DFT results

formula  space group  case  functional  remark  surface energy [J/m²]
CuAs₂O₆  #12  (001) slab  r2SCAN  may be polar  1.2
HgFe₂O₄ (mercury ferrite)  #227  (111) slab  r2SCAN+U+rVV10  -  1.6